trigonal TiW2SiC4 (P3m1, no. 156) by PET-MAD-S 1.6 (machine-learned potential) → formation enthalpy 0.1 eV per atom
trigonal RhNaRb2Br6 (P-3m1, no. 164) by optB88-vdW → formation enthalpy -1.5 eV per atom
orthorhombic In2ScN3 (Cmc2_1, no. 36) by PET-OMAD-S+D3(BJ) (machine-learned potential) → formation enthalpy -0.7 eV per atom
stannite SnCdAg2Se4 by HSE06 (remark: doubtful: it includes the strain energy of another functional's geometry) → formation enthalpy -0.4 eV per atom; vs experiment: SnCdAg2Se4 (orthorhombic, Cmc21): formation enthalpy = -300.8 kJ/mol (298 K, EMF)
monoclinic Hg3CdSe3Te (Cm, no. 8) by WC → formation enthalpy -0.3 eV per atom
orthorhombic Nb2Hf2CN3 (Pmmm, no. 47) by OFR2 (remark: doubtful: it includes the strain energy of another functional's geometry) → formation enthalpy -1.5 eV per atom
orthorhombic Pb3SiGe4 (Amm2, no. 38) by PBEsol → formation enthalpy 0.3 eV per atom
monoclinic Co2FeVTa2 (C2/m, no. 12) by WC → formation enthalpy -0.3 eV per atom
orthorhombic PbMg3K2P4 (C222, no. 21) by r2SCAN → formation enthalpy -0.5 eV per atom
orthorhombic Rh5Mo3 (Amm2, no. 38) by HSE06 → formation enthalpy -0.3 eV per atom
tetragonal InPt2Mg (P4/mmm, no. 123) by PET-MAD-S 1.6 (machine-learned potential) → formation enthalpy -0.7 eV per atom
In5GaAs2Sb4 (P3m1) by PBEsol → formation enthalpy -0.1 eV per atom